First-principles data

Formula & Theory & Y-Si bond distance to the departing ligand in the reactant complex [Å] & Σ(Wiberg-Mayer bond orders) to the leaving ligand & Relaxed stretching force constant of the bond being broken [N/m] & Bader fragment charge of the leaving ligand before dissociation [e] & Electronic dissociation energy with fragments kept at their geometries in the reactant [kJ/mol] \\
\hline
gas-phase reaction Y(SiH3)3 → Y(SiH3)2 + SiH3 & PBE0-D3(BJ) & 2.883 & 0.84 & 85 & -0.61 & 241 \\